| Formula | Space group | Case | Method | Result |
|---|---|---|---|---|
| MgRbAs | P4/nmm | - | r2SCAN | lowest optical phonon at the zone centre (negative if imaginary) 70.89 cm⁻¹; mean lattice thermal conductivity at 300 K 3.332 W/(m K); lattice thermal conductivity across the c axis at 300 K 4.365 W/(m K); lattice thermal conductivity along the c axis at 300 K 1.265 W/(m K); mean lattice thermal conductivity at 300 K with a single isotope of each element 3.392 W/(m K) |
| nickel monoboride | Cmcm | [010]–[100] shear strain: +3% | MACE-MPA-0 (machine-learned potential) | lowest optical phonon at the zone centre (negative if imaginary) 196.2 cm⁻¹ |